DFT results

DFT-HSE06 run on Au₇Ag₂In₂ (space group C2/m) finished: N(E) within ~0.4 eV of EF = 0.268 states/eV per atom
DFT (LDA) run on In₃GaN₂As₂ (space group Cmm2), neutral missing N atom (VN), 32-atom supercell finished: N(E) within ~0.4 eV of EF = 0.191 states/eV per atom
SG4 run on Pd3Ge (space group Pnma) finished: N(E) within ~0.4 eV of EF = 0.309 states/eV per atom
DFT-PBEsol run on Sr2MgZn (space group R3m), Sn substituting for Mg, 1 in 7 finished: N(E) within ~0.4 eV of EF = 0.910 states/eV per atom
PBEsol+SOC run on ordered Sn₀.₁₂₅Ge₀.₆₂₅Si₀.₂₅ (space group P3m1), substitutional As on the Si site (AsSi) (site 3 of 4), As doping level: 25% finished: N(E) within ~0.4 eV of EF = 0.191 states/eV per atom
rev-vdW-DF2 run on Ta₃V₂CN₄ (space group P6̄m2), neutral missing C atom (Va_C), 40-atom supercell finished: N(E) within ~0.4 eV of EF = 0.376 states/eV per atom
SOGGA run on LaCo₄B (space group P6/mmm), substitutional Ba on the La site (BaLa) (20-fold site), on 1 of 6 sublattice sites finished: N(E) within ~0.4 eV of EF = 1.175 states/eV per atom, spin polarization around the Fermi energy = -60.39 %, total magnetic moment per cell = 21.76 Bohr magnetons, largest single-site spin moment (m_max) = 1.695 Bohr magnetons
DFT-r2SCAN run on Pt₃CuAl₂ (space group P4/mmm), neutral Cu-on-Al antisite (CuAl), 24-atom supercell finished: N(E) within ~0.4 eV of EF = 0.265 states/eV per atom